Al2Ga2P3As (Pm) (+1.6% uniaxial strain along [100], other dimensions held) was studied in r2SCAN+D4, where its directional harmonic mean hole mass ⟨1/m$_h$*⟩⁻¹ equals 0.319 m_e.